H-terminated Si(100)-(2×1) (one H per dimer atom), etch step F2(g) → F (on a further Si) + F (on a further Si), with the surface's Si-Si parted (the first reaction of F2 near the C-Si dimer bond of (*Si)2(*SiH)CH; C in place of the reacting Si atom), cell area 1.18 nm² | r2SCAN+rVV10 | zero-point correction to the reaction energy (from the separated reactants to the product): 0.06 eV